Calculated properties

1. Ga$_{2}$Sc$_{4}$Ge$_{3}$O$_{15}$ in Cc: r2SCAN+rVV10 (remark: doubtful: it includes the strain energy of another functional's geometry) energy of mixing from Sc2GeO5 and Ga2GeO5 in the C2/c structure 16.39 meV/atom